First-principles data

CsTeSe₃ (space group P2₁/c), Sb_Se, Wyck. 4e, frac. coords [0.45, 0.2, 0.58]; HSE06 hybrid DFT; transition level above valence band (+1/0): 0.26 eV; transition level below conduction band (+1/0): 1.05 eV; transition level above valence band (0/-1): 0.37 eV; transition level below conduction band (0/-1): 0.93 eV
monoclinic hafnium(IV) oxide, In_Hf–Cuᵢ pair; HSE06 hybrid DFT; transition level above valence band (+2/+1): 0.85 eV; transition level below conduction band (+2/+1): 4.84 eV; transition level above valence band (+1/0): 2.78 eV; transition level below conduction band (+1/0): 2.90 eV